rev-vdW-DF2 gives the decomposition of adsorbed BC to B and C adatoms on the Mo(321) facet (remark: this method missed its lab check; only an estimate, as no saddle converged) an activation barrier from the adsorbed reactant of 0.92 eV.
transition-state theory on r2SCAN+rVV10 gives the reaction hexyne → C6H9* + H* (by C-H scission; hexyne = 3-hexyne) on bare Cu(111) (0.88 nm² cell, gas at 10 Pa) (remark: this method missed its lab check on sticking probabilities) a Arrhenius activation energy of the reaction from the adsorbed state (250 °C) of 1.05 eV, a log10 of the prefactor of the reaction from the adsorbed state in s⁻¹ (250 °C) of 13.7, a log10 of the rate constant of the reaction from the adsorbed state in s⁻¹ (250 °C) of 3.6, a log10 of the reverse rate constant in s⁻¹ (250 °C) of 7.1 and a log10 of the reaction probability per collision (250 °C) of 0.0.
ωB97M-V//r2SCAN+rVV10 predicts that the ligand transfer F* + BCl3 → Cl* + BFCl2, which hands Cl to a top Mg atom (originally bonded to 5 F) on MgF2(110) (surface area of 1.58 nm² per cell) (remark: r2SCAN+rVV10 missed its lab check on barriers; no saddle was found; the ligand ends on another atom) has an activation barrier (from the adsorbed state) of 0.55 eV.
LAK on r2SCAN geometries predicts that a Zn atom (bonded to 5 O; 2.73 Å from the defect) at an O vacancy holding one H (charge +1; as H on metal; the missing O was bonded to 1 In and 2 Ga; nearest metals Ga at 1.9 Å, Ga at 2.1 Å, In at 2.3 Å, Zn at 2.8 Å and Zn at 3.1 Å) in amorphous InGaZnO4 (remark: such values missed their lab check; a learned potential made the glass; includes a lasting rearrangement of the glass) has a quadrupole coupling C_Q of ⁶⁷Zn of 13.9 MHz.
r2SCAN+rVV10 gives the reaction Hf* + 4 F* + 3 C2H6(g) → Hf vacancy + HfF(C2H5)3(g) + 3 HF(g) at a top Hf atom (originally bonded to 5 F and 1 O) on F-covered amorphous HfO2 (6.7 F atoms/nm²) (surface area of 1.19 nm² per cell) (remark: this method missed its lab check on which materials etch; one patch of a glass that a learned potential made; the surface is metastable, as it has a lower form) an overall reaction energy per atom removed of 11.78 eV.
PBEsol predicts that the band of the antisymmetric Mo-F stretch of F bonded to Mo (4 modes per cell) at the reacting site before the step O-MoF5* + H2O → O-MoF4(OH)* + HF (earlier: MoF6 binds at O-H and loses F as HF) on hydroxylated α-Al2O3(0001) surface with 15.3 bridging OH groups per nm² (in-plane cell area of 1.4 nm²) has a mean length of the stretching bonds of 1.886 Å.
HISS + transition-state theory with a kT/h prefactor gives near-interface regular Si-Si bond in SiO2 on Si(001) (0.2 Å into the amorphous SiO2 from interface 2, total charge +1, reaction: Si-H-Si → Si-Si + H on a nearby anion) (remark: one path at one site in one model; the products have a lower arrangement; not checked against measurements) a log10 of the zero-point-corrected reverse rate per second (at 125 °C) of -2.8 and a log10 of the zero-point-corrected reverse rate per second (at 400 °C) of 3.9.
DD-PBE0 on HSE06 geometries gives B replacing Mg in magnesium oxide MgO (Fm-3m) (charge 0, spin 1/2, about C3v symmetry, nucleus: O with 1 B at 1.53 Å and 5 Mg at 2.09 to 2.38 Å, 1.53 Å from the atom with the most spin, mean of 3 alike) an isotropic ¹⁷O hyperfine coupling a of -59.8 MHz, an axial ¹⁷O hyperfine coupling b (A∥ = a + 2b) of -6.27 MHz, a quadrupole coupling eQVzz/h of ¹⁷O of -4.32 MHz and a net spin on the atom (in its Voronoi cell) of 0.044 electrons.
ωB97X-D3(BJ) gives gaseous HfI⁺ (singlet, cation of: hafnium monoiodide) a zero-point energy of 0.016 eV and a harmonic wavenumber of 263 cm-1.
r2SCAN-D4//ωB97X-D3(BJ) predicts that the gas-phase electron-impact dissociative ionization IrHCl3 + e⁻ → H⁺ + IrCl3 + 2e⁻ (remark: not checked against measurements) has a thermochemical threshold energy at 0 K of 16.27 eV.
r2SCAN with semicore states predicts that an O atom (bonded to 3 In and 1 Ga at 1.95 to 2.30 Å) in amorphous In-Ga oxide (In:Ga = 2:1) (defect-free, quenched sample 1) (remark: such values missed their lab check; a learned potential made the glass) has a quadrupole coupling C_Q of ¹⁷O of -1.35 MHz.
LAK on r2SCAN geometries predicts that a Ga atom (bonded to 4 O at 1.84 to 1.90 Å) (the lower in coupling of 2 such) in amorphous In-Ga-Zn oxide (In:Ga:Zn = 4:2:3) (defect-free, quenched sample 1) (remark: such values missed their lab check; a learned potential made the glass) has a quadrupole coupling C_Q of ⁷¹Ga of -14.0 MHz.
rev-vdW-DF2 predicts that the reaction NiCl2* + SiCl3* → NiCl* + SiCl4* on Ni-terminated δ-Ni2Si(100) (axes b < a < c) (remark: this method puts whole depositions too far uphill) has a reaction energy (each species adsorbed separately) of 0.97 eV.
RPBE on rescaled r2SCAN geometries gives an I interstitial in Cu-Al compound CuAl2 (I4/mcm) (in equilibrium with HI and H2 at 1 bar each, compound phases excluded) (remark: not checked against measurements; the small cell strains the interstitial, raising its energy) a log10 of the solubility in I atoms per host atom (100 °C) of -59.7, a log10 of the solubility in I atoms per host atom (400 °C) of -35.2 and a log10 of the solubility in I atoms per host atom (800 °C) of -23.7.
HSE06 gives In on Y's site in cubic Y2O3 (Ia-3) (on the 8a site with 6 O neighbours at a mean 2.28 Å, with the pure elements as reservoirs) (remark: a hybrid suits this metal reservoir poorly; not checked against measurements) a formation energy with Fermi level in mid gap of 5.55 eV, a most stable charge with Fermi level in mid gap of 0.00 e, a formation energy with Fermi level at valence band top (charge 0) of 5.55 eV and a formation energy with Fermi level at valence band top (charge -2) of 15.12 eV.
r²SCAN gives Zn-Si co-doped wurtzite AlN with 16.7% Zn and 16.7% Si on the cation sites ((0001) film, 0% biaxial strain, one Al32Zn8Si8N48 SQS, single-domain) (remark: not checked against measurements) a piezoelectric constant e33 of 1.14 C/m², a piezoelectric constant e31 of -0.50 C/m², a piezoelectric constant e15 of -0.29 C/m² and a piezoelectric constant e31,f of a clamped film of -0.80 C/m².
PBE0-D3(BJ) predicts that the gas-phase reaction MoCl2(OiPr)3 → MoCl(OiPr)3 + Cl has a Mo-Cl distance to the leaving ligand in the reactant of 2.404 Å, a total Wiberg-Mayer bond order to the leaving ligand of 0.61, a relaxed force constant of the bond that breaks of 137 N/m, a Bader charge on the leaving ligand in the reactant of -0.61 e and an electronic dissociation energy to unrelaxed fragments of 409 kJ/mol.
transition-state theory on r2SCAN+rVV10 predicts that the reaction Ru(EtCp)(NC4H4) → Ru(EtCp)* + NC4H4* (Ru(EtCp)(NC4H4) = (ethylcyclopentadienyl)(pyrrolyl)ruthenium) on bare (0001) face of ruthenium (10 Pa gas pressure, 1.01 nm² cell) (remark: this method missed its lab check on sticking probabilities; a higher saddle may lie on the way; crowded by its periodic images; the adsorbed molecule has a nearly broken bond) has a log10 of the prefactor of the reaction from the adsorbed state in s⁻¹ (250 °C) of 13.6 and a log10 of the rate constant of the reaction from the adsorbed state in s⁻¹ (250 °C) of 6.3.
ωB97M-V with measured sublimation enthalpies and rev-vdW-DF2's formation energy of the solid gives the reaction IrH(PF3)4(g) + 2 SiH2I2(g) → IrSi(s) + SiI4(g) + 4 PF3(g) + 5/2 H2(g) (remark: this method missed its lab check) a reaction enthalpy at 298 K of 0.95 eV.
G0W0@r2SCAN + r2SCAN relaxation energies predicts that Sb replacing Si in alpha-quartz SiO2 (remark: the host's gap may be too narrow; not converged with the cell's size; not checked against measurements) has a transition level above valence band (+1/0) of 4.61 eV and a transition level above valence band (0/-1) of 5.02 eV.
HSE06 predicts that an extra carbon atom in an interstitial position near the SiO2/SiC(11-20) boundary (4H polytype) (amorphous SiO2 side of interface 1, depth 0.9 Å, bound to 1 C and 2 Si in the +2 charge state, 1 C and 2 Si in the -2 state) (remark: one site in one model; its depth differs with its charge) has a net spin moment (charge state +2) of 0.00 μB, a length of the C atom's shortest bond, to C (charge state +2) of 1.232 Å and an intrinsic atomic orbital (IAO) charge of the C atom (charge state +2) of -0.19 e.
PBEsol gives Si substituting for Co at the Σ9 (221)[1-10] symmetric tilt grain boundary in fluorite CoSi2 (one antisite atom per 1.27 nm²) (remark: not checked against measurements) a Rice-Wang change in the work of separation per antisite atom (negative if embrittling) (antisite atom left where the cleavage finds it) of -0.81 eV.
HSE06 on r2SCAN+rVV10 geometries predicts that N substituting for O at the 180° domain wall on (010) in ferroelectric orthorhombic (Pca2_1) Hf0.5Zr0.5O2 (with the tetragonal pattern kept and the polar layers in register, cations ordered in planes that alternate along c, at -2% biaxial strain across the polar axis, charge -1, defect at (0.25, 0.75, 0.25) of the non-polar parent's cell, 3-fold O site, one defect per 53 Å² of wall, wall moving with oxygen staying in its cation tetrahedron) (remark: not checked against measurements) has a barrier for the same area of wall without the defect of 0.098 eV.
harmonic transition-state theory on RPBE//rev-vdW-DF2 gives the surface reaction Al(N(CH3)2)3(ads) + TiF4(ads) → Al(N(CH3)2)3F(ads) + TiF3(ads) on Al-terminated γ-TiAl(110) (remark: may include the slab's own magnetism) a log10 of the backward rate constant in s⁻¹ (300 °C, per site at unit coverages) of 9.2.
HSE06 predicts that Zr-doped t-HfO2 (P42/nmc) at 50% of cation sites, with dopants filling successive neighbouring cation planes perpendicular to the polar-phase c axis (fully relaxed Hf16Zr16O64 supercell) has a shortest edge of the pseudocubic cell of 5.066 Å, a middle edge of the pseudocubic cell of 5.066 Å and a longest edge of the pseudocubic cell of 5.194 Å.
PBEsol on r2SCAN+rVV10 geometries gives a free-standing ZrO2 slab (parent phase: tetragonal P42/nmc, orientation: (101), cation layers: 6) (indexed on a 3.6 × 3.6 × 5.2 Å cell, 1×2 cell, bare, doped with 2 Y for Zr and 1 O vacancy per 91 Å² cell, dopants in the second cation layer) (remark: not checked against measurements) a solution energy (taking up bixbyite Y2O3 and giving off monoclinic ZrO2) of -0.565 eV per Y and a change on doping in the vacuum-level step (face near the dopants minus far face) of -0.49 eV.
rev-vdW-DF2 gives the As_Si defect 4.9 Å beneath the Ni/Si-terminated (111) surface of NiSi (crystal axes b, a, c in order of increasing length) a height of As above the clean surface's top atoms of -4.91 Å, a displacement of As from the lattice site of 0.03 Å, a distance from As to the nearest Ni of 2.32 Å, a distance from As to the nearest Si of 2.74 Å, a Bader charge of As of -0.05 e and a largest displacement of a host atom of 0.07 Å.
HSE06 predicts that Al on Hf's site in HfZrO4 (Pc) (polar orthorhombic phase, Hf and Zr in alternate (001) planes, charge +1, spin 1, about C1 symmetry, nucleus: O with 1 Al at 1.94 Å, 1 Zr at 2.41 Å and 1 Hf at 2.57 Å, with the most spin) (remark: a lower, rearranged state exists) has a principal ¹⁷O hyperfine value (smallest in size) of 34.5 MHz, a principal ¹⁷O hyperfine value (middle in size) of 39.3 MHz, a principal ¹⁷O hyperfine value (largest in size) of -156 MHz and a core-polarization part of the isotropic ¹⁷O hyperfine coupling of 57.1 MHz.
HSE06 (partly with r2SCAN force constants) + T-matrix and Boltzmann transport gives Ge on Al's site in zinc-blende AlP (F-43m) (charge +1, no free-carrier scattering, 1e20 defects/cm³) (remark: the same calculation in r2SCAN missed its lab check on dopants that give free carriers; the defect's scattering is probably a little low) a mean phonon-defect scattering rate from the force-constant change alone (1 THz) of 0.0084 ns⁻¹, a mean phonon-defect scattering rate from the force-constant change alone (1.5 THz) of 0.050 ns⁻¹, a mean phonon-defect scattering rate from the force-constant change alone (2 THz) of 0.18 ns⁻¹, a mean phonon-defect scattering rate from the force-constant change alone (3 THz) of 1.9 ns⁻¹, a mean phonon-defect scattering rate from the force-constant change alone (4 THz) of 11 ns⁻¹ and a mean phonon-defect scattering rate from the force-constant change alone (6 THz) of 18 ns⁻¹.
HSE06 on r2SCAN geometries predicts that a Ga atom (bonded to 5 O; 2.80 Å from the defect) at interstitial H (charge -1; as a hydroxyl; nearest metals Zn at 2.3 Å, Ga at 2.5 Å, In at 2.7 Å, In at 2.7 Å and In at 2.7 Å) in a-InGaZnO (In:Ga:Zn = 3:2:1) (remark: such values missed their lab check; a learned potential made the glass; it may ionize in a larger cell; metals trap two of the electrons, and in HSE06 such forms are almost never as stable as charge +1; includes a lasting rearrangement of the glass) has a quadrupole coupling C_Q of ⁷¹Ga of 16.7 MHz.
PBEsol gives the band of the bend of SiH bonded to three Si (4 modes per cell) at the reacting site before the step N-H* + MoO2Cl2 → N-MoO2Cl* + HCl on (NH2 + H)/Si(100)-(2×1) with one pair on every dimer and all pairs oriented alike along the row (in-plane cell area of 1.2 nm²) a harmonic wavenumber (intensity-weighted mean) of 582 cm-1.
r2SCAN+rVV10 gives the band of the Ge-O stretch of OH bonded to Ge (2 modes per cell) at the reacting site before the step O-H* + Hf(NMe2)4 → O-Hf(NMe2)3* + HNMe2 on (OH + H)/Ge(100)-(2×1) with one pair on every dimer and all pairs oriented alike along the row (in-plane cell area of 1.3 nm²) a mean length of the stretching bonds of 1.805 Å and a Cartesian force constant between the bond's two atoms (along the bond) of 18.8 eV/Å².